Simulation summary

Sn₂Si₃ (Imm2, No. 44), applied [100]–[001] shear of +2.25% by PET-OMAD-S (machine-learned potential) -> strain energy 1.467 meV/atom, shearing stress 0.811 GPa
Pb₂TiTaO₆ (P4/mmm, No. 123) by DFT-PBE -> D(E) averaged from about 0.2 eV below to about 0.2 eV above EF 0.294 states/eV per atom, spin polarization near the Fermi level 7.77 %